DFT results

crystal; space group; system; method; computed band gap Eg [eV]
NiCoO2; R-3m; (0001) biaxial strain, ε∥ = +3.6%, ε⊥ = 0; r2SCAN-L; 0.00